First-principles data

r2SCAN+rVV10 gives AgInGeTe₄ (space group I-4) a C16 of 1.1 GPa.

DFT-r2SCAN gives NaPuSeS (space group R3m) a magnetization M of 1.25 Bohr magnetons per atom.